Al$_{2}$O$_{3}$/In$_{0.5}$Ga$_{0.5}$As(110) with As_Ga near the interface, distance 5.0 Å into In$_{0.5}$Ga$_{0.5}$As from interface 2, (110) lower face of In$_{0.5}$Ga$_{0.5}$As meeting Al$_{2}$O$_{3}$, site coordinated by 4 As by TASK (remark: one site in one model; shallow levels aren't counted) → most stable defect charge state with the Fermi energy at the valence-band maximum of In$_{0.5}$Ga$_{0.5}$As 2 e, equilibrium charge state with E$_{F}$ at the conduction band edge of In$_{0.5}$Ga$_{0.5}$As 0.00 e